* MgPb2Se3 (space group P-3m1, trigonal), chlorine substitutional on selenium (ClSe) (site 3 of 4), 1-in-18 replacement: DFT-r2SCAN substitutional energy -0.18 eV